Computed values

LDA gives Ca3GeO5 (space group #215) (-1.5% (001) biaxial strain) (remark: doubtful) a reciprocal of the direction-averaged inverse hole effective mass of 1.831 m0.